HSE06-D3(BJ)//r2SCAN+rVV10 run on (0001) surface of LaF3, ligand transfer F* + SiHCl(CH3)2 → Cl* + SiHF(CH3)2, which hands Cl to a top La atom (originally bonded to 9 F), surface area of 1.33 nm² per cell (remark: not checked against measurements) finished: energy of the most strongly bound state found (relative to the separated reactants) = -1.42 eV, reaction energy (from the most strongly bound state found to the separated products) = 0.82 eV